Computed values

[r²SCAN with HSE06 band edges] HfMo gate on amorphous HfO2 (remark: a learned potential made the glass; doubtful): barrier height ΦBp = 4.37 eV
[r²SCAN with hybrid band edges] amorphous Al0.6Si0.4N1.13 on 4H-SiC (remark: a learned potential made the glass): hole injection barrier = 0.207 eV
[r²SCAN+rVV10 with HSE06 band edges] cubic PbS(100) covered by tetragonal MnPd(001) (remark: this method failed a lab check: a barrier's change between two metals on one substrate): barrier height ΦBp = 0.803 eV
[r²SCAN with HSE06 band edges] Re3Cr on amorphous Al2O3 (remark: a learned potential made the glass; doubtful): barrier height ΦBp = 4.08 eV
[r²SCAN with HSE06 band edges] Ga3Ti gate on amorphous Al2O3 (remark: a learned potential made the glass; doubtful): barrier height ΦBp = 4.26 eV
[r²SCAN with HSE06 band edges] BiCd on amorphous SiO2 (remark: a learned potential made the glass; doubtful): barrier height ΦBp = 5.19 eV
[r²SCAN with HSE06 band edges] CoNb on amorphous Al2O3 (remark: a learned potential made the glass; doubtful): barrier height ΦBp = 4.48 eV
[r²SCAN with hybrid band edges] amorphous Al0.5Si0.5O0.7N0.7/GaN stack (remark: a learned potential made the glass): hole injection barrier = 0.0760 eV
[r²SCAN with hybrid band edges] amorphous Hf0.9Lu0.1O1.95/GaN stack (remark: a learned potential made the glass): hole injection barrier = 1.21 eV
[r²SCAN with HSE06 band edges] CrY on amorphous ZrO2 (remark: a learned potential made the glass; doubtful): barrier height ΦBp = 4.34 eV
[r²SCAN with HSE06 band edges] Sc3Mn gate on amorphous ZrO2 (remark: a learned potential made the glass; doubtful): barrier height ΦBp = 4.33 eV
[r²SCAN with HSE06 band edges] Pt3Cu gate on amorphous SiO2 (remark: a learned potential made the glass; doubtful): barrier height ΦBp = 4.47 eV
[r²SCAN with HSE06 band edges] Ta3Rh on amorphous HfO2 (remark: a learned potential made the glass; doubtful): barrier height ΦBp = 4.01 eV
[r²SCAN with HSE06 band edges] Cd3Fe gate on amorphous Al2O3 (remark: a learned potential made the glass; doubtful): barrier height ΦBp = 4.45 eV
[r²SCAN with HSE06 band edges] Rh3La on amorphous SiO2 (remark: a learned potential made the glass; doubtful): barrier height ΦBp = 5.56 eV
[r²SCAN with HSE06 band edges] Ga3Ti gate on amorphous SiO2 (remark: a learned potential made the glass; doubtful): barrier height ΦBp = 4.98 eV
[r²SCAN with HSE06 band edges] Ni3Pt on amorphous HfSiO4 (remark: a learned potential made the glass; doubtful): barrier height ΦBp = 4.05 eV
[r²SCAN with HSE06 band edges] Ga3Y gate on amorphous ZrO2 (remark: a learned potential made the glass; doubtful): barrier height ΦBp = 4.20 eV
[r²SCAN with HSE06 band edges] CoSr gate on amorphous HfO2 (remark: a learned potential made the glass; doubtful): barrier height ΦBp = 4.64 eV
[r²SCAN+rVV10 with HSE06 band edges] monolayer PbI2/Pb(111) (remark: this method failed a lab check: a barrier's change between two contacts, against spectra): barrier height ΦBp = 2.87 eV
[r²SCAN with HSE06 band edges] LaTl gate on amorphous HfO2 (remark: a learned potential made the glass; doubtful): barrier height ΦBp = 4.62 eV
[r²SCAN with HSE06 band edges] Al3Hf gate on amorphous HfSiO4 (remark: a learned potential made the glass; doubtful): barrier height ΦBp = 4.88 eV
[r²SCAN with HSE06 band edges] Mg3Nb on amorphous HfO2 (remark: a learned potential made the glass; doubtful): barrier height ΦBp = 4.58 eV
[r²SCAN with HSE06 band edges] BaTa gate on amorphous ZrO2 (remark: a learned potential made the glass; doubtful): barrier height ΦBp = 4.41 eV
[r²SCAN with HSE06 band edges] Ta3Zr gate on amorphous HfO2 (remark: a learned potential made the glass; doubtful): barrier height ΦBp = 4.32 eV
[r²SCAN with HSE06 band edges] BeNi gate on amorphous Al2O3 (remark: a learned potential made the glass; doubtful): barrier height ΦBp = 4.40 eV
[r²SCAN with HSE06 band edges] Nb on amorphous HfO2 (remark: a learned potential made the glass; doubtful): barrier height ΦBp = 4.13 eV
[r²SCAN with HSE06 band edges] PbTa gate on amorphous ZrO2 (remark: a learned potential made the glass; doubtful): barrier height ΦBp = 3.78 eV
[r²SCAN with hybrid band edges] amorphous BeSiO3 on GaN (remark: a learned potential made the glass): hole injection barrier = 1.53 eV
[r²SCAN+rVV10 with HSE06 band edges] cubic PbSe(110) covered by fcc Pb(110) (remark: this method failed a lab check: a barrier's change between two metals on one substrate): barrier height ΦBp = 0.589 eV
[r²SCAN with hybrid band edges] amorphous Al0.5Sc0.5O0.91N0.39 on GaN (remark: a learned potential made the glass): hole injection barrier = 0.371 eV
[r²SCAN with HSE06 band edges] Al3Au on amorphous HfO2 (remark: a learned potential made the glass; doubtful): barrier height ΦBp = 4.50 eV